DFT results

We ran LDA on tetragonal ordered Sc0.5Al0.5N (P4/mmm) and found that its theoretical band gap is 0.61 eV. We ran PBE on As substituting for P in In4NP2Sb (P-4m2) (1 in 8) (remark: doubtful) and found that its density of states within about 0.4 eV of the Fermi level is 0.136 states/eV per atom.